DFT results

At the r2SCAN level, PbMg2O4 (No. 227) shows a hole self-trapping energy of 0.28 eV and a depth of the self-trapped hole's level of 1.03 eV.